{"compound": "stack of α-In2Se3-type In2S3 (fourfold side down), α-In2Se3-type In2S3 (fourfold side down) and α-In2Se3-type In2S3 (fourfold side up) (bottom to top) in AbBcA BcCaB CbAaC stacking", "system": "sites lettered from the bottom, anions in capitals", "method": "optB86b-vdW", "remark": "not checked against measurements; rough, as the gap is nearly or fully closed", "change in average atomic-site electrostatic potential from layer 1 to layer 2 (numbered from the bottom up) [mV]": -1150.4, "change in average atomic-site electrostatic potential from layer 2 to layer 3 (numbered from the bottom up) [mV]": 91.2}
{"compound": "a-Ta2O5", "system": "reaction Ta-O + H2O → Ta-OH + H-O of one molecule with one Ta-O bond, at one 2.05 Å bond picked as typical, with the attacked Ta bonded to 6 O, and the leaving O to 3 Ta at angles of 108° and 124° to the bond, before the molecule comes", "method": "r²SCAN+rVV10", "remark": "a learned potential made the glass", "Bader charge on Ta at the site of attack [e]": 2.92, "Bader charge on the leaving O atom [e]": -1.26}
{"compound": "gas-phase reaction Al(C2H5)Cl2 → AlHCl2 + C2H4", "method": "ωB97M-V//PBE0-D3(BJ)", "remark": "this method missed its lab check on main-group barriers", "ΔH‡ at 298 K for one step [kJ/mol]": 154.5}
{"compound": "amorphous 2:1:1 indium-gallium-zinc oxide", "system": "O atom (neighbours In at 2.15 Å (which has 6 O), In at 2.19 Å (6 O), In at 2.25 Å (6 O), In at 2.27 Å (6 O)), defect-free, quenched sample 3", "method": "r2SCAN", "remark": "not checked against measurements; a learned potential made the glass", "initial-state contribution to the O 1s binding energy shift from the average over O atoms in the defect-free film [eV]": -0.19}
{"compound": "gaseous MoMeF2", "system": "name: difluoro(methyl)molybdenum", "method": "B2GP-PLYP-D3(BJ)//ωB97X-D3(BJ)", "remark": "not checked against measurements", "first vertical ionization energy [eV]": 8.80, "adiabatic ionization energy (AIE) [eV]": 8.43, "adiabatic electron affinity E_ea [eV]": 1.04, "vertical electron detachment energy of the anion [eV]": 1.85}
{"compound": "conversion of the ring species cyclo[CH2CH2CH2CH2CH2CH2]* to cyclo[CH2CH2CH2CH2CH2CH]* with release of H* onto Ru(10-15)", "method": "harmonic transition-state theory on r²SCAN+rVV10//rev-vdW-DF2", "remark": "the same calculation in rev-vdW-DF2 missed its lab check on barriers", "log10(k_f/s⁻¹) at 200 °C": 10.4, "log10(k_f/s⁻¹) at 300 °C": 10.8, "log10(k_f/s⁻¹) at 400 °C": 11.1, "log₁₀(k_−1/s⁻¹), reverse step, per site with θ = 1 for each reacting adsorbate, T = 300 °C": 5.7, "base-10 logarithm of the reactive sticking coefficient at 300 °C": 0.0}
{"compound": "dissociation of adsorbed CH3CH2CH2CH3 into CH3CH2CH2CH2* and H* on Si-terminated t-WSi2(112) (tetragonal)", "method": "optB88-vdW//rev-vdW-DF2", "remark": "not checked against measurements", "reaction energy for separately adsorbed reactants and products [eV]": -0.86}
{"compound": "O vacancy near the interface of a HfO2 and SiO2 bilayer on Si(001), HfO2 outermost", "system": "0.1 Å into the amorphous HfO2 from interface 2, the first interface of SiO2 with HfO2, at a site bonded to 2 Hf + 1 Si", "method": "HSE06", "remark": "one site in one model; one charge is only metastable; the glass itself may hold the carrier; the defect moves or rebonds away from this site; includes a wider rearrangement of the stack; not converged with the cell's size; a lower structure may be missing; this method missed its lab check; includes rebonding", "ΔQ between the relaxed geometries of charge states +2 and +1 [amu^½ Å]": 11.6}
{"compound": "decomposition of adsorbed CCCC to adsorbed CCC and adsorbed atomic carbon on Al/Sc-terminated Al3Sc(111)", "method": "r²SCAN+rVV10//rev-vdW-DF2", "remark": "not checked against measurements; an adsorbed atom has sunk below the surface", "reaction energy for separately adsorbed reactants and products [eV]": -0.66}
{"compound": "interstitial O2 in amorphous InGaZnO_x (In:Ga:Zn = 1:3:2)", "system": "at a site beside a void where it rests at charge 0 as a triplet O2 molecule, with O bonded to no metal, and O bonded to no metal", "method": "r2SCAN", "remark": "a learned potential made the glass; not checked against measurements, and a related check on crystals missed; one site in one model", "(2-/0) level's depth below the conduction band minimum [eV]": 0.13, "(-/0) level's depth below the conduction band minimum [eV]": 0.02, "(2-/-) level's depth below the conduction band minimum [eV]": 0.24}
{"compound": "adsorbate-free Si(001)-(2×1)", "system": "reaction SiH3CH3(g) → SiH2CH3* + H* (dissociative adsorption) at the two atoms of one dimer (bare Ge and bare Ge), 2.36 nm² cell", "method": "transition-state theory on r²SCAN+rVV10", "remark": "this method missed its lab check on barriers", "log10 of the rate coefficient in s⁻¹ for crossing the barrier out of the adsorbed state at 800 °C": 9.7, "log10 of the rate coefficient in s⁻¹ for crossing the barrier out of the adsorbed state at 1000 °C": 10.0}
{"compound": "lithium adatom on the aluminum/lithium-terminated (110) face of L1_2-ordered Al3Li", "system": "top atoms shifted to the lowest form found in the cut's own cell", "method": "r2SCAN", "remark": "not checked against measurements; this form of the face wouldn't be stable in equilibrium", "ΔE_f^eff vs. stoichiometric bulk at 300 °C [eV]": -0.12}
{"compound": "amorphous 1:4:1 indium-gallium-zinc oxide", "system": "O atom (bonded to 3 Ga; 3.57 Å from the defect) at interstitial H (charge +1; as a hydroxyl; nearest metals In at 2.4 Å, Ga at 2.5 Å, Ga at 2.6 Å, Ga at 2.8 Å and Ga at 3.0 Å)", "method": "r2SCAN", "remark": "such values missed their lab check; a learned potential made the glass", "nuclear quadrupole coupling constant C_Q of ¹⁷O [MHz]": 3.89, "EFG asymmetry parameter η": 0.74}
{"compound": "solid As4O6 (SMILES O1[As]2O[As]3O[As]1O[As](O2)O3)", "system": "molecular crystal, space group Fd-3m, 2 formula units per primitive cell", "method": "rev-vdW-DF2", "mass density [g/cc]": 3.960, "lattice constant [Å]": 10.990, "lowest optical phonon frequency at Γ [1/cm]": 78}
{"compound": "β-Si3N4", "space_group": "P6_3/m, hexagonal", "system": "V_N defect, charge +2, spin 1/2, on the N site with 3 Si at a mean 1.73 Å, about Cs symmetry, nucleus: N with 3 Si at 1.68 to 1.76 Å, 3.79 Å from the atom with the most spin, mean of 2 alike", "method": "r²SCAN on HSE06 geometries", "remark": "this charge is never the stable one", "e²Qq/h (¹⁴N) [MHz]": -2.11, "spin density integrated over the atom's Voronoi cell [electrons]": 0.021}
{"compound": "gas-phase dissociative electron attachment e⁻ + MoF5(NHtBu) → MoF5⁻ + NHtBu", "method": "B2GP-PLYP-D3(BJ)//ωB97X-D3(BJ)", "remark": "not checked against measurements", "E_th (thermochemical, 0 K) [eV]": -0.77}